{"compound": "Ga2In2SeTe3", "space_group": "Fmm2", "system": "at a pressure of 6 GPa", "method": "MACE-MPA-0 (machine-learned potential)", "volume [Å³/atom]": 26}